{"formula": "O3-NaCoO2", "sg": "R-3m", "case": "(11-20) surface, 5.9 Å film", "xc": "GGA-PBE", "conduction band minimum below the vacuum level [eV]": 3.38}
{"formula": "cubic aluminum monophosphide", "case": "(110) face, 9.7 Å thin film", "xc": "MS2", "conduction band minimum below the vacuum level [eV]": 4.64}